Simulation summary

- film of P-6m2 LiPd(10-11) on Pmc2<sub>1</sub> AlGaN<sub>2</sub>(100) [wurtzite (11-20)], coincidence cell 3: r2SCAN+rVV10 (remark: this method failed a lab check: work of separation) interfacial work of separation 1.88 J m-2